HSE06 gives Si on Hf's site in monoclinic HfO2 (P21/c) (charge -1, spin 1/2, about C1 symmetry) a net spin on all the Hf atoms of 0.04 electrons, a net spin on all the O atoms of 0.35 electrons and a net spin on all the Si atoms of 0.61 electrons.